Calculated properties

tetragonal Al2SbAs [No. 115] | RPBE | AlSb–AlAs mixing energy (F-43m endmembers as reference) 34.04 meV per atom
cubic Al4Sb3As [No. 215] | LDA (remark: doubtful: it includes the strain energy of another functional's geometry) | AlSb–AlAs mixing energy (F-43m endmembers as reference) 23.39 meV per atom